DFT results

| Formula | Symmetry | Case | Functional | Remark | Electron work function [eV] |
|---|---|---|---|---|---|
| Pd4 Te1(010) slab | #43 | 13.2 Å thick film | r2SCAN meta-GGA | - | 4.69 |
| lanthanum titanium trioxide(001) slab | #12 | 17.5 Å thick film | DFT-LDA | - | 2.77 |
| Cu4 Pt3(001) slab | #12 | 12.2 Å thick film | DFT (PBEsol) | - | 4.94 |
| In1 Mg2 Rh3(110) slab | #123 | 6.6 Å thick film | rev-vdW-DF2 | - | 4.52 |
| Ba2 Ga2 Sr1 Zn2(11-20) slab | #166 | 4.5 Å thick film | DFT (PBEsol) | - | 2.69 |
| Pb1 Yb1(110) slab | #123 | 7.5 Å thick film | MVS | doubtful | 3.69 |
| Au6Zn8Ga | R-3 | (10-11) surface, 11.9 Å film | r2SCAN+SOC | doubtful: the cells may differ in a second way, such as a distortion that only some of them made, so their differences needn't come from the stated change | 4.64 |
| Au3Sn2Bi | P21/m | (010) surface, 4.2 Å film | DFT (PBEsol) | - | 4.26 |
| Sc2 Y3(11-20) slab | #166 | 3.4 Å thick film | rMS-RPBEl | - | 2.85 |
| Fe1 H3 Na1(11-20) slab | #194 | 7.5 Å thick film | HSE06 hybrid DFT | doubtful: the cells may be in different spin or electronic states, so their differences needn't come from the stated change | 3.33 |
| Au1 Mn2 N1(11-20) slab | #166 | 8.6 Å thick film | DFT (PBEsol) | - | 4.40 |
| Ru1 Sc1 Ta2(010) slab | #71 | 6.7 Å thick film | r2SCAN+SOC | - | 4.47 |